Calculated properties

Crystal & Symmetry & System & Functional & Density of states N(E) averaged over approximately E$_{F}$ ± 0.4 eV [states/eV per atom] \\
\hline
triclinic GeP$_{2}$Se$_{3}$Y$_{6}$ & P$\bar{1}$ & neutral selenium monovacancy (V$_\text{Se}$) (site 2 of 2), 36-atom cell & r2SCAN & 0.294 \\
rhombohedral Al$_{2}$NiSr & R$\bar{3}$m & lead on the aluminum site (Pb$_\text{Al}$), 1 in 16 & HISS & 0.446 \\
TiNb2TaC4 & P4/mmm & Mo substituting for Ta, 1 in 4 & GAM & 0.351 \\
tetragonal Hf$_{3}$P & I$\bar{4}$ & titanium on the hafnium site (Ti$_\text{Hf}$) (14-fold site), 8.33% Ti & r2SCAN+SOC & 0.644 \\